DFT results

Formula & Symmetry & Case & Method & Remark & Result \\
\hline
Li3BiO4 & P2/c & neutral Li vacancy (site 2 of 3), 32-atom cell & DFT (PBEsol) & - & total spin moment per cell 1 μ_B; largest on-site spin moment 0.154 μ_B \\
LaAuO3 & P21/m, No. 11 & Co atom occupying an Au lattice site, 1 in 6 & r2SCAN meta-GGA & - & total spin moment per cell 2 μ_B; largest on-site spin moment 1.732 μ_B \\
chalcopyrite silver aluminum sulfide & - & Ta atom occupying an Ag lattice site, 1 in 10 & DFT (PBEsol) & - & total spin moment per cell 3.926 μ_B; largest on-site spin moment 1.541 μ_B \\
VO3 & C2/m, No. 12 & N atom occupying an O lattice site (site 4 of 6), 1 in 24 & r2SCAN+D3(BJ) & doubtful: the moment doesn't fit the electron count, so bands are partly filled on this k-mesh & total spin moment per cell 4.626 μ_B; largest on-site spin moment 0.792 μ_B \\
potassium tetrachloroaurate & P21/c, No. 14 & neutral Au monovacancy (site 2 of 2), 24-atom cell & r2SCAN meta-GGA & - & total spin moment per cell 1.003 μ_B; largest on-site spin moment 0.394 μ_B \\
Rb2PuO2Cl4 & C2/m, No. 12 & N atom occupying an O lattice site, 25% N & DFT (PBEsol) & - & total spin moment per cell 3 μ_B; largest on-site spin moment 1.637 μ_B \\
tetragonal strontium titanate & - & Mg atom occupying a Ti lattice site, 1 in 8 & r2SCAN meta-GGA & doubtful & total spin moment per cell 0.313 μ_B; largest on-site spin moment 0.042 μ_B \\
Mo2VSnS8 & P3m1, No. 156 & In atom occupying a Mo lattice site (site 1 of 2), 1 in 6 & r2SCAN+rVV10 & doubtful & total spin moment per cell 3.06 μ_B \\
lanthanum indate & P63/mmc, No. 194 & Ba atom occupying a La lattice site, 1 in 6 & DFT (PBEsol) & - & total spin moment per cell 0.992 μ_B; largest on-site spin moment 0.068 μ_B \\
NaCeSe2 & R-3m & neutral Ce vacancy, 28-atom cell & BEEF-vdW & - & total spin moment per cell 2.999 μ_B; largest on-site spin moment 0.563 μ_B \\
In8P7Sb & R3m, No. 160 & neutral In monovacancy (site 1 of 8), 48-atom cell & HSE06 hybrid DFT & doubtful & total spin moment per cell 1.002 μ_B \\
beta-bismuth tantalate & - & Ru atom occupying a Ta lattice site (site 1 of 2), 1 in 4 & DFT-LDA & - & total spin moment per cell 3 μ_B \\
TlTaF6 & R-3m, No. 166 & neutral Ta self-interstitial, 24-atom cell & DFT (PBEsol) & - & total spin moment per cell 1 μ_B; largest on-site spin moment 0.309 μ_B \\
strontium orthostannate & P42/ncm, No. 138 & Cr atom occupying a Sn lattice site, 1 in 4 & DFT (PBEsol) & - & total spin moment per cell 2 μ_B; largest on-site spin moment 1.713 μ_B \\
Ga3B2As5 & Imm2 & neutral As vacancy (next to 2 B and 2 Ga), 50-atom cell & r2SCAN meta-GGA & - & total spin moment per cell 1 μ_B; largest on-site spin moment 0.258 μ_B \\
wurtzite InAs & P63mc & Ta substituting for In, 6.25% Ta & r2SCAN meta-GGA & - & total spin moment per cell 1.926 μ_B; largest on-site spin moment 1.024 μ_B \\
Sc9Al3O2 & P-3m1 & Co substituting for Al (site 1 of 2), 16.7% Co & HSE06 hybrid DFT & - & total spin moment per cell 5.764 μ_B; largest on-site spin moment 2.097 μ_B \\
vacancy-ordered double perovskite rubidium hexaiodotellurate & P4/mnc, No. 128 & neutral I monovacancy (5-fold site), 36-atom cell & DFT-LDA & - & total spin moment per cell 1 μ_B; largest on-site spin moment 0.516 μ_B \\
CsCr5Se8 & C2/m, No. 12 & neutral Se monovacancy (site 4 of 4), 28-atom cell & optPBE-vdW & - & total spin moment per cell 32.01 μ_B; largest on-site spin moment 3.389 μ_B \\
In2Ge2O7 & Fd-3m & Ga substituting for Ge, 1 in 8 & r2SCAN meta-GGA & - & total spin moment per cell 1 μ_B; largest on-site spin moment 0.075 μ_B \\
C15 TiCo2 & - & Sb atom occupying a Ti lattice site, 1 in 16 & DFT (PBEsol) & doubtful & total spin moment per cell 3.901 μ_B; largest on-site spin moment 0.177 μ_B \\
FrAuCl3 & I4/mmm & Ni substituting for Au (4-fold site), 1 in 8 & r2SCAN+rVV10 & - & total spin moment per cell 1 μ_B; largest on-site spin moment 1.086 μ_B \\
M-type gadolinium tantalate & C2/c, No. 15 & Rh atom occupying a Ta lattice site, 1 in 4 & HLE17 & doubtful & total spin moment per cell 26 μ_B; largest on-site spin moment 6.664 μ_B \\
Fe2P2O7 & C2/m & Si substituting for P, 1 in 6 & vdW-DF-cx & - & total spin moment per cell 25 μ_B; largest on-site spin moment 3.755 μ_B \\
CsAgTeS3 & P21/c, No. 14 & Sb atom occupying a S lattice site (site 3 of 3), 1 in 12 & TASK & - & total spin moment per cell 0.997 μ_B; largest on-site spin moment 0.286 μ_B \\
RhGaSe3 & - & neutral Rh monovacancy in a sheet, 20-atom cell & TASK & doubtful: the cell, or its vacuum, may be too small for this result & total spin moment per cell 1 μ_B; largest on-site spin moment 0.291 μ_B \\
FePS & P21/c, No. 14 & Mn atom occupying a Fe lattice site, 1 in 12 & r2SCAN meta-GGA & - & total spin moment per cell 1 μ_B; largest on-site spin moment 1.444 μ_B \\
Mg3Cd3S5Se & Pm & neutral Cd vacancy (next to 3 S and 1 Se), 24-atom cell & SCAN & doubtful: the moment doesn't fit the electron count, so bands are partly filled on this k-mesh & total spin moment per cell 1.895 μ_B; largest on-site spin moment 0.393 μ_B \\
CuFeI4 & C2, No. 5 & neutral Cu monovacancy, 36-atom cell & r2SCAN meta-GGA & doubtful & total spin moment per cell 0.000 μ_B; largest on-site spin moment 3.550 μ_B \\
Fr2AgInCl6 & Fm-3m, No. 225 & Zn atom occupying an In lattice site, 1 in 4 & r2SCAN+rVV10 & doubtful & total spin moment per cell 0.250 μ_B; largest on-site spin moment 0.035 μ_B \\
zinc orthotitanate & P4322, No. 95 & Co atom occupying a Zn lattice site (6-fold site), 1 in 8 & r2SCAN meta-GGA & - & total spin moment per cell 3 μ_B; largest on-site spin moment 2.619 μ_B \\
gallium(II) sulfide & R-3m, No. 166 & Mo atom occupying a S lattice site, 1 in 14 & r2SCAN+rVV10 & - & total spin moment per cell 2 μ_B; largest on-site spin moment 1.829 μ_B \\